With PBEsol, we obtain for LaYCu2 (110) in Fm-3m, #225 (film 5.0 angstroms in thickness) a theoretical band-gap energy of 0.0 eV.

With r2SCAN, we obtain for a neutral gallium vacancy (site 3 of 3) in Sr2ZnGa4Al3 in P-4m2, #115 (30-atom supercell, elemental reference states) a defect formation energy of 1.8 eV.

With MACE-MPA-0 (machine-learned potential), we obtain for a copper dopant on a zinc site (next to 4 Te) in HgZnSeTe in P-4m2, #115 (1 of 8 replaced) a substitutional energy of 0.7 eV.

Calculations on TlSe-type In0.5Ga0.5Te in I4/mcm, #140 with B3PW91 yield a mean atomic volume of 31 A^3/atom.

Calculations on Ni12ZnSb3 in P4/mmm, #123 with r2SCAN+rVV10 yield a density of electronic states g(E) within roughly 0.4 eV on either side of the Fermi level of 0.717 states/eV per atom.

Calculations on Au3Cu12Zn10Ag2 in C2 (far pair) with r2SCAN yield a minimum Ag–Ag separation of 4.564 Å.

Calculations on BiF3 in Cmcm, #63 with r2SCAN yield a lattice parameter along the a axis of 3.818 Å, a lattice parameter b of 7.867 Å, a cell parameter along the c axis of 7.248 Å, a ρ of 8.115 g/cm^3, a mean nearest-neighbor separation of 2.305 Å and a shortest interatomic distance of 2.214 Å. In the lab, BiF3 (cubic, Fm-3m) shows a density of 8.3 g/cm³ (298 K).

With PBEsol, we obtain for a nickel dopant on a palladium site in ZrPdAl5 in P4/mmm, #123 (1 of 4 replaced) a density of electronic states g(E) within roughly 0.4 eV on either side of the Fermi level of 0.392 states/eV per atom.